Ca3Cd2P4 [C2/m, no. 12] by r²SCAN (remark: without LO-TO splitting) → highest optical phonon frequency at Γ 402 cm-1
Sr2ZrTiO6 [C2/m, no. 12], ε_biax = -1.6% in the (001) plane by GGA-PBEsol (remark: without LO-TO splitting) → highest optical phonon frequency at Γ 822 cm-1
HfNi2Si2 [I4/mmm, no. 139], under 5 GPa pressure by PET-MAD-S 1.6 (machine-learned potential) → cell volume per atom 12.9 A^3/atom
Ca4Si2Se7S [Pm], +1.6% biaxial strain in the (100) plane, other dimensions held by r²SCAN (remark: without LO-TO splitting) → highest optical phonon frequency at Γ 477 cm-1